First-principles data

Calculations on inward O transport at the tetragonal MoSi₂(110) surface terminated by both Mo and Si (1.9 × 10¹⁴ O atoms/cm², from the preferred adsorption site to the preferred site up to 2.15 Å below the surface) with r²SCAN+rVV10 on rescaled rev-vdW-DF2 geometries (remark: not checked against measurements) yield an overall barrier (without zero-point energy) of 2.46 eV.

Calculations on the ligand transfer F* + Hhfac → hfac* + HF, which hands hfac to a top Hf atom (originally bonded to 6 F) on HfF4(-111) (1.78 nm² cell) with r²SCAN+rVV10 (remark: this method missed its lab check on barriers; a more strongly bound state lies off this path) yield an overall barrier (largest rise from any state to a later one, desorption included) of 0.74 eV.

Calculations on the ligand transfer F* + HI → I* + HF, which hands I to a top Al atom (originally bonded to 5 F) on α-AlF₃, (112̄0) surface (1.39 nm² slab cell) with HSE06-D3(BJ)//r²SCAN+rVV10 (remark: r2SCAN+rVV10 missed its lab check on barriers; a more strongly bound state lies off this path) yield an overall barrier (largest rise from any state to a later one, desorption included) of 0.91 eV.

With RPBE on rescaled rev-vdW-DF2 geometries, we obtain for near-surface F migration away from the bulk at stepped Rh(211) (areal density 1.4 F atoms/nm², from the strongest binding site no more than 2.15 Å below the surface to the strongest one on it) (remark: not checked against measurements; a host atom moved far off its site; the saddle leads to a state with a displaced host atom) an overall barrier (without zero-point energy) of 0.00 eV.